{"compound": "single Mo adatom on a pseudomorphic Pd bilayer on Mo(110)", "method": "r2SCAN+rVV10", "remark": "not checked against measurements; a lower route may have been missed; a lower site may have been missed; the adatom is metastable, as it's lower once it enters or rearranges the surface; it may sink or react before it hops; the adatom is partly embedded, or the surface buckles under it; the added element's arrangement is assumed", "lowest hopping diffusion barrier [eV]": 0.704}
{"compound": "a single Mn adatom on Ru(0001), with a full layer of H in fcc hollows", "method": "rev-vdW-DF2", "remark": "the same calculation in r2SCAN+rVV10 missed its lab check on barriers", "lowest hopping diffusion barrier [eV]": 0.275}